Calculated properties

MoRu2Si6 [I4/mmm] was studied in r²SCAN, where its E_f equals -0.3 eV atom⁻¹.
ordered Zr0.5Ti0.5CoAs [P-4m2] was studied in r²SCAN, where its E_f equals -0.9 eV atom⁻¹.
Within WC, ordered Sc0.5In0.5ZrN2 [Cmmm] (remark: doubtful: it includes the strain energy of another functional's geometry) is found to have an E_f of -1.4 eV atom⁻¹.
Within GGA-PBEsol, La2RuScO6 [I4/m] is found to have an E_f of -2.9 eV atom⁻¹.